formula	functional	remark	result
oxygen vacancy in amorphous In–Si–O (In:Si = 5:1)	HSE06 (relaxed in HSE06)	a learned potential made the glass; probably too shallow; leaves out levels buried in the valence band; some of its traps are shallow in r2SCAN, and may ionise in a larger cell	inter-site standard deviation of the occupied defect-state Kohn-Sham eigenvalue, charge 0 0.43 eV
oxygen vacancy in amorphous In–Sn–O (In:Sn = 1:1)	r2SCAN meta-GGA	a learned potential made the glass; probably too shallow; leaves out levels buried in the valence band; some of its traps are shallow in r2SCAN, and may ionise in a larger cell	inter-site standard deviation of the occupied defect-state Kohn-Sham eigenvalue, charge 0 0.24 eV
V_O filled by one H in amorphous In-Ta-O, In:Ta = 5:1	r2SCAN meta-GGA	a learned potential made the glass; not checked against measurements; leaves out levels buried in the valence band	inter-site standard deviation of the occupied defect-state Kohn-Sham eigenvalue, charge -1 0.16 eV
an O vacancy holding one H in amorphous In-Si-Zn oxide (In:Si:Zn = 3:1:2)	HSE06 hybrid DFT	a learned potential made the glass; not checked against measurements; leaves out levels buried in the valence band; some of its traps are shallow in r2SCAN, and may ionise in a larger cell	inter-site standard deviation of the occupied defect-state Kohn-Sham eigenvalue, charge -1 0.33 eV